First-principles data

r²SCAN gives CaPt₆B₂ (P6/mmm) a cell length a of 5.561 Å, a unit cell dimension c of 5.486 Å, a mass density of 13.93 g/cm^3, a mean distance to the closest neighbouring atom of 2.238 Å, a shortest Pt–neighbor distance in the first coordination shell of 2.133 Å and a maximum first-shell bond length around platinum of 2.133 Å.
PBEsol gives Cu₂Co₃PtAl₂ (Pmmm) (same cell size and shape as Ir₂Co₃PtAl₂) a computed energy band gap of 0.0 eV.
HSE06 predicts that PbCdSTe (R3m) (at a pressure of 1.5 GPa) has a relative volume variation of -2.536 %.
PBEsol predicts that TaMoFe₄ (P-3m1) (remark: doubtful) has a net spin moment of 0.3 μB per atom.
r²SCAN predicts that BeCd₂Te₂Se (Cm) (same cell size and shape as BeZn₂Te₂Se) has a computed energy band gap of 1.5 eV.
r²SCAN gives Co₂HfGe₂ (I4/mmm) a cell length a of 3.772 Å, a unit cell dimension c of 9.926 Å, a mass density of 10.38 g/cm^3 and a mean distance to the closest neighbouring atom of 2.408 Å.
PET-OMat-S (machine-learned potential) predicts that ordered InP₀.₄As₀.₆ (I-4m2) (under biaxial strain of -0.8% in the (110) plane) has a strain energy per atom of 0.909 meV per atom and a mean biaxial stress (tension positive) of -0.638 GPa.
AM05 predicts that LiOsP₂O₆ (R3m) (remark: doubtful: the smearing may have much effect on the result) has a maximum local spin moment of 1.605 Bohr magnetons.
PBEsol predicts that Os4Ni5 (I4/mmm) has a mean atomic volume of 12 Å³ per atom.
MACE-MPA-0 (machine-learned potential) gives Ag₄Cu₅ (I4/mmm) a mean atomic volume of 15 Å³ per atom.
r²SCAN gives Ru₃Te₂ (R32) a mean atomic volume of 20 Å³ per atom.
OFR2 gives CrMoP₂ (P-3m1) a DOS within ~0.4 eV of EF of 0.545 states/eV per atom.